DFT results

DFT (r2SCAN) predicts that Y2CoP (P21/m) has a total magnetic moment per atom of 0.00 μ_B/atom.
DFT (r2SCAN) gives Fe2As3Se (Pm) a per-atom electron population of the occupied Fe(3d) states of 6.9, a Fe 3d-band center vs. EF (occupied states) of -1.79 eV, a per-atom electron population of the occupied As(4s) states of 1.7, an As 4s-band center vs. EF (occupied states) of -10.99 eV, a per-atom electron population of the occupied As(4p) states of 3.4 and an As 4p-band center vs. EF (occupied states) of -3.51 eV.
DFT (r2SCAN) gives PaSiO4 (I41/amd) an electron effective mass mn* (density of states) of 9.7 m0, a Nc at 300 K of 7.6e+20 cm⁻³, a ΔE to next CB (same spin) of 0.08 eV, a hole effective mass mh* of 17 m0, a hole DOS effective mass of 13 m0 and an effective density of states for holes at T = 300 K of 1.2e+21 cm⁻³.
DFT (r2SCAN) gives Ca2BiRhO6 (P21/c) an electron effective mass mn* (density of states) of 3.9 m0, a Nc at 300 K of 1.9e+20 cm⁻³, an energy separation between the two lowest conduction bands of 0.00 eV, a hole effective mass mh* of 2.1 m0, a hole DOS effective mass of 3.7 m0 and an effective density of states for holes at T = 300 K of 1.8e+20 cm⁻³.